formula	space group	functional	real permittivity ε′ at 633 nm	imaginary part of the dielectric function at 633 nm
ScTi2AlN	P4/mmm	DFT-r2SCAN	9.0	20
GaHf2Te4	C2/m	r²SCAN+rVV10	3.3	10
Ba2Zn4Ga3Sn	P-4m2	DFT-r2SCAN	-0.34	18
Ta2PdPt	Cmmm	DFT-r2SCAN	-8.6	24